(Al, F)-codoped Hf0.5Zr0.5O2 in the antipolar Pbca structure (6.25% cation and 3.12% anion substitution, respectively), stress-free, one quasi-random Hf15Zr15Al2O62F2 cell
functional: r²SCAN+rVV10
remark: not checked against measurements
energy referenced to the polar Pca21 structure: -0.9 meV per formula unit

amorphous Nb2O5, reaction Nb-O + HCl → Nb-Cl + H-O of one molecule with one Nb-O bond, at one 1.9 Å bond picked as typical, with the attacked Nb bonded to 6 O, and the leaving O to 3 Nb at angles of 106° and 131° to the bond
functional: r²SCAN+rVV10
remark: a learned potential made the glass; other bonds change too; the molecule falls apart with no barrier; the attacked bond doesn't fully break; includes a lasting rearrangement of the glass
ZPE(products) − ZPE(free reactant molecule) − ZPE(empty glass): 0.17 eV

gallium monophosphide (GaP), Au substituting for Ga, charge -1, spin 1/2, about Cs symmetry, nucleus: P with 3 Ga at 2.33 to 2.35 Å and 1 Au at 2.42 Å, with the most spin
functional: r²SCAN on HSE06 geometries
Voronoi spin population of the atom: 0.267 electrons

Ru(dmbd)(CO)3 adsorbed on Ru(10-15) precovered with 11.8 H per nm², 1.69 nm² cell, dmbd: 2,3-dimethylbutadiene
functional: optB88-vdW//rev-vdW-DF2
remark: the same calculation in rev-vdW-DF2 missed its lab check on clean surfaces; an adsorbed state may be short-lived; it may split as it lands
adsorption energy (negative values indicate binding): -2.46 eV
change in adsorbate binding energy from the clean surface (positive = weakened, negative = strengthened): 2.21 eV

hydroxylated rutile SnO2(110) with 4.7 terminal and 4.7 bridging OH per nm², after replacement of 7.0 OH per nm² by Br, removal of one surface atom as SnBr4(g), 1.29 nm² cell
functional: r²SCAN+rVV10
remark: not checked against measurements; an upper bound; sensitive to the slab's thickness
lowest removal energy found among the sites, with any ligands supplied by the surface: 5.31 eV

Ge(100) 2×1 with both atoms of every dimer bearing one H, after 4.7 HCl per nm² have adsorbed, reaction HCl(g) → HCl(surface, split or whole), 1.28 nm² cell
functional: HSE06//r²SCAN+rVV10
remark: r2SCAN+rVV10 missed its lab check on metals; a rebuilt layer, which a real surface needn't reach
mean energy of reaction for building up this coverage from zero: -0.26 eV
coverage-averaged reaction energy, 3.1 nm⁻² → this coverage: -0.21 eV

VSi2 (P6222), O migration by the interstitial mechanism, at the highest saddle for diffusion in three dimensions, O next to 2 Si and 1 V
functional: r2SCAN
remark: rough, from a coarse k-mesh
trace of the relaxation volume tensor: 12.6 Å3

bare (110)-oriented tantalum surface, ordered monolayer of the carboxylic acid C12H25NO2 (R-COOH → RCOO* + ½ H2, R = 11-aminoundecyl), 5.21 molecules per nm², 2 per cell
functional: rev-vdW-DF2
remark: this kind of calculation missed its lab check; a carboxylate has bent over, and binds through its carbon too
monolayer thickness (top atom of the uncoated surface to top atom of the molecules, excluding H): 17.0 Å

elemental iron (Fe) (Im-3m, no. 229), in shear on (112) along [11-1], other stresses relaxed
functional: PBEsol
remark: past the first instability in PBEsol
normal strain εn across the shear plane at γ = 24.5%: 2.2 %
normal strain εn across the shear plane at γ = 28%: 2.5 %
normal strain εn across the shear plane at γ = 31.5%: 2.8 %
normal strain εn across the shear plane at γ = 35%: 2.9 %
normal strain εn across the shear plane at γ = 38.5%: 1.9 %

free-standing Hf0.5Zr0.5O2 slab (parent phase: polar orthorhombic Pca21, orientation: (101), cation layers: 8), polar axis c, Hf and Zr in alternate planes, with 3 HCl taken up on each face per 37 Å² cell
functional: r²SCAN on r²SCAN+rVV10 geometries
remark: not checked against measurements; includes the effect of the field from its faces' net charge; it may have no barrier to the lower form; only metastable
slab energy in excess of the bulk crystal and free HCl at 0 K, divided by the total area of both surfaces: 0.084 J/m^2
energy above the monoclinic bulk (space group P21/c), with HCl referenced to the free molecule at 0 K: 78.6 meV per cation

Si at the coherent interface of Ir(111) with Ru(0001), one solute atom per 0.77 nm², matched at 1:1 surface cells, rotated by 0°, Ru strained by 0.5% and 0.5%
functional: PBEsol
remark: not checked against measurements; an idealized interface, with no sites tried inside the Ru
solute segregation energy to the lowest-energy site from a substitutional site in bulk Ir (negative if bound): 0.01 eV

monoclinic zirconium(IV) oxide (P21/c, no. 14), Be substituting for Zr, net spin 1 μB at charge -1 and 0 μB at charge -2
functional: r2SCAN
remark: it has rearranged away from the named sites; one charge is never the lowest (negative U); from an extrapolated curve; such barriers missed their lab check, and real ones can be far lower
Marcus barrier for electron capture in charge state -1: 2.12 eV

Rh(100) slab with a NH2 adsorbate layer, 1.16 nm² cell
functional: optB88-vdW//rev-vdW-DF2
integral formation energy per adsorbate at 11.2 nm⁻², NH3(g)/H2(g) references: -0.24 eV
integral formation energy per adsorbate at 12.0 nm⁻², NH3(g)/H2(g) references: -0.15 eV
integral formation energy per adsorbate at 13.8 nm⁻², NH3(g)/H2(g) references: 0.00 eV

triniobium aluminide (Nb3Al) (Pm-3n, no. 223), freestanding (100) thin film (t = 0.46 nm), 3 atomic layers, both faces Al/Nb-terminated, 300 K, current along the less conductive in-plane <100> axis
functional: RPBE on rescaled r²SCAN geometries
remark: not checked against measurements; functionals differ widely on its moments
ballistic conductance per unit width: 4.29 G₀/nm
specific ballistic conductance Gb/A: 0.724 ×10¹⁵ S/m²
per-area ballistic conductance ratio (G/A)/(G/A)_bulk: 0.754
bulk-normalized conductivity (CRTA, same τ as bulk): 0.941
majority-spin fraction of the ballistic conductance: 60 %

hydroxylated bixbyite In2O3(111) surface with a bridging OH density of 3.4 nm⁻², reaction O-H* + AlCl3 → O-AlCl2* + HCl (first ligand exchange), 1.78 nm² cell
functional: rev-vdW-DF2//r²SCAN+rVV10
remark: not checked against measurements
binding energy before reaction (negative if bound): -2.81 eV
E_rxn (separated products vs. separated reactants): -1.42 eV
energy of the separated products relative to the separated reactants, at the best site found: -1.69 eV
ΔE_rxn from the separated reactants to the adsorbed products, prior to desorption: -1.76 eV
energy required to desorb the gaseous product: 0.34 eV

a shorted capacitor of polar (Pca21) HfO2 (111) between Ru(0001) electrodes, 10 cation planes thick, hcp Ru strained to fit the film, abrupt single-domain model, polarization counted from cubic fluorite
functional: PBEsol with a finer k-mesh on r²SCAN+rVV10 geometries
remark: the same calculation in HSE06 missed its lab check
n-type SBH (polarization away from the interface): 1.81 eV
electron barrier Φe at the interface with positive bound polarization charge: 2.05 eV
Φp (P pointing away from the interface): 2.56 eV
hole Schottky barrier height with polarization pointing toward the interface: 2.32 eV

post-reactive complex in the gas-phase abstraction reaction of TiCl4 with GeH3 to give TiCl3 and GeH3Cl, doublet
functional: ωB97X-D3(BJ)
entropy change from the isolated reactants at 298 K and 1 bar: -121.1 J/(mol K)
Hirshfeld charge of the first reactant fragment: -0.30 e
net spin population (α − β) on the first reactant moiety: 0.99

Ir(111), with a quarter layer of O in fcc hollows (2×2), band of the O-H stretch of weakly hydrogen-bonded OH bonded to two Ir (one mode per cell) at the reacting site after the step RuCp2 → C10H9Ru* + H* (RuCp2 dissociates at a C-H bond of a ring), 1.0 nm² cell
functional: r²SCAN+rVV10
remark: not checked against measurements; the product may have lower forms
IR band intensity per simulation cell (electric field along the surface normal): 12 km/mol

initially bare Si0.5Ge0.5(100), with buckled dimers (p(2×2)), after adsorbing 6.5 O per nm², removal of one surface atom as Si(g), 1.23 nm² cell
functional: rev-vdW-DF2//r²SCAN+rVV10
remark: not checked against measurements; a rebuilt layer, which a real surface needn't reach; an upper bound; one random arrangement of the alloy
lowest removal energy found among the sites, with any ligands supplied by the surface: 5.76 eV

m-hafnium(IV) oxide, interstitial W, net spin 1 μB at charge +1 and 0 μB at charge 0
functional: HSE06
remark: the spin is unsure; such energies were too low in their lab check
vertical emission energy for radiative electron capture at charge state +1: 0.45 eV
E_opt (vertical), electron photoionization to the conduction band from charge 0: 2.16 eV

gas-phase ligand exchange Cu(iPr-amd) + SiH(CH3)3 → CuH + Si(CH3)3(N(C(CH3)(NCH(CH3)2))(CH(CH3)2)), iPr-amd: N,N'-diisopropylacetamidinate
functional: ωB97X-D3(BJ)
length of the newly formed Cu–H bond in the first product: 1.49 Å
Mayer's bond order for the new copper-hydrogen bond in the first-listed product: 1.02
partial atomic charge (Hirshfeld) on Cu in product 1: 0.20 e
d(Si–N) of the new bond in the second product: 1.78 Å
second-product Mayer bond order for the newly created Si–N bond: 1.04
Hirshfeld charge on Si in the second product: 0.41 e

scandium trialuminide (Al3Sc) (Pm-3m, no. 221), nickel atoms randomly occupying aluminum lattice sites, 12.0 per 100 lattice sites, or 16% of the Al sites, atoms at rest, averaged over directions
functional: PBEsol + Kubo-Greenwood
electrical resistivity in the T → 0 limit: 89.3 μΩ-cm
residual resistivity per unit defect concentration: 7.4 μΩ cm per % of sites

aluminium nitride (AlN), complex of C substituting for N and S substituting for N, charge 0, Cs symmetry
functional: HSE06 at r²SCAN's lattice
mean C–Al distance (defect C to 4 Al neighbours): 1.894 Å

Ga-site vacancy close to the interface of SiO2 on the polar Al0.25Ga0.75N faces, 3.9 Å into the Al0.25Ga0.75N from interface 2, the N face, (000-1), of Al0.25Ga0.75N against SiO2, at a site bonded to 4 N
functional: HSE06
remark: one site in one model; a metastable level; a broken-symmetry spin state; this method missed its lab check
(+1/0) charge transition level above the VBM of Al0.25Ga0.75N: 0.92 eV
trap depth below the Al0.25Ga0.75N conduction band edge, +1/0 transition: 2.80 eV
(+1/0) charge transition level above the VBM of amorphous SiO2: 1.85 eV
energy from the +1/0 transition level up to the amorphous SiO2 CBM: 5.63 eV